With r²SCAN+U, we obtain for CuMg15O16 in I4/mmm a volume of 9.3 Å³ per atom.
With r2SCAN meta-GGA, we obtain for Cs2 In1 Rh1 Se2 Te2 in R-3m a magnetic moment of 0.00 μB per atom.
With r2SCAN meta-GGA, we obtain for the (40-41) surface of CrZr15O6N18 in R3 (no spin) a surface energy of 1.30 J/m².
Calculations on Ba3 O14 in C2/m with r²SCAN+rVV10 yield a density of 3.72 g/cm³, an energy above competing phases of 35 meV/atom and a cohesive energy of 3.88 eV/atom.
With r²SCAN+U+rVV10, we obtain for Mn1 O6 Si2 in P-1 an exfoliation energy of 17.1 meV/Å².
Calculations on B1 O28 P1 Ti6 V8 in P1 with r²SCAN+U yield a formation energy of -2.77 eV per atom.
With r2SCAN meta-GGA, we obtain for a (21-34)-oriented surface of perrhenic anhydride (Re2O7) in R-3 a surface energy of 0.09 J/m².
With r2SCAN meta-GGA, we obtain for Cs1 In1 O2 in I-42d a shear modulus of 18 GPa and a Young's modulus of 48 GPa.
With HSE06 hybrid DFT, we obtain for Ca3 Ga6 Mg1 O14 in Cm a computed band gap of 4.16 eV.
With r2SCAN meta-GGA, we obtain for Pt3 Rh1 Sb4 in P2/m a bulk modulus of 141 GPa.
Calculations on a (001)-oriented surface of Cl4 Pb1 Pt1 in Cmc2_1 with r2SCAN meta-GGA (remark: may be polar) yield a surface energy of 0.14 J/m².
Calculations on a (0001)-oriented surface of N8 Sc9 Sn2 in P-3m1 with r²SCAN+rVV10 yield a work function of 4.99 eV.
With r2SCAN meta-GGA, we obtain for KLaWO5 in P212121 a density of 5.30 g/cm³, an energy above competing phases of 79 meV/atom and a cohesive energy of 6.17 eV/atom.
Calculations on FeCoSi2 in Fm-3m with r2SCAN meta-GGA yield a largest atomic moment of 0.89 μB, a magnetisation of 0.34 T, a size of the spin polarisation at Fermi level of 68 % and a lead of parallel spins over the best other order of 16 meV per magnetic atom.
Calculations on Ga15AlSn7SiO40 in Pm with r²SCANh yield a density of 5.78 g/cm³.
Calculations on ordered Mg0.25Zn0.75Se in I-42m with r2SCAN meta-GGA yield a bulk modulus of 61 GPa.
With r²SCAN+rVV10, we obtain for a (100)-oriented surface of Ag1 As1 Na2 in Cmme a surface energy of 0.32 J/m².
Calculations on the (10-10) surface of KBa3Sr2Mn6O18 in P63/mcm with r2SCAN meta-GGA yield a surface energy of 0.89 J/m².
With HSEsol, we obtain for B1 Hg23 Mg8 P1 S31 in Cm a computed band gap of 1.20 eV.
With r²SCAN+rVV10, we obtain for a (01-1)-oriented surface of Ag2 As1 Cs4 Te8 V1 in P-1 a surface energy of 0.21 J/m².
With r2SCAN meta-GGA, we obtain for Ni2 Rh1 Ti1 in P4/mmm a shear modulus of 113 GPa and a Young's modulus of 290 GPa.
With r²SCAN+rVV10, we obtain for Ca1 S6 Y2 Zr1 in C2/m a volume of 25.2 Å³ per atom.
With r²SCAN+rVV10, we obtain for a (211)-oriented surface of lanthanum sulfochloride (LaSCl) in F-43m a surface energy of 0.68 J/m².
With r2SCAN meta-GGA, we obtain for La2MgTeSe3 in Pnma a volume of 33.3 Å³ per atom.